Simulation summary

α-cristobalite SiO2(101) with 4.9 single silanols per nm², reaction O-GeH3* + H2O → O-GeH2(OH)* + H2 (co-reactant's ligand exchange; following O-H* + Ge2H6 → O-GeH3* + GeH4; the grafted Ge is bonded to one O of the surface; GeH3 = germyl), 1.63 nm² cell by r2SCAN+rVV10 => saddle-point distance R(Ge···O) of the bond formed in the reaction 1.93 angstrom, saddle-point distance R(H···O) of the bond formed in the reaction 1.35 angstrom, H···H distance at the TS (bond formation) 0.97 angstrom, interatomic O-H distance at the TS for the shorter of two bonds that break 1.08 angstrom, interatomic O-H distance at the TS for the longer of two bonds that break 1.25 angstrom, saddle-point distance R(Ge···H) of the bond broken in the reaction 1.88 angstrom